First-principles data

compound  symmetry  system  theory  remark  ω$_{max}$(Γ) [cm⁻¹]
Li$_{2}$NaAsBr$_{6}$  No. 148  -  r²SCAN  without LO-TO splitting  287
AgRhCuSi  F-43m  -  PET-MAD-S 1.6 (machine-learned potential)  without LO-TO splitting  227
Sn$_{4}$Fe$_{2}$RuIrSr$_{2}$  No. 21  at the lattice parameters of Sr$_{2}$IrRuFe$_{2}$Ge$_{4}$  r²SCAN  doubtful; without LO-TO splitting  299
Gd2Si2O7  C2/m  +1.5% biaxial strain in the (100) plane  PBEsol  without LO-TO splitting  1047
CaF2-type NiSi$_{2}$  -  under uniaxial strain of +3% in the [110] direction  HSE06  without LO-TO splitting  369
NbGe$_{2}$  No. 139  -  PET-OMat-S (machine-learned potential)  without LO-TO splitting  198
Zn$_{6}$S$_{3}$Se$_{2}$Te  No. 156  (0001) in-plane biaxial strain of +1.5%  SevenNet-l3i5+D3(BJ) (machine-learned potential)  without LO-TO splitting  311
CaAl2ZrO6  R3  -  PBEsol  without LO-TO splitting  735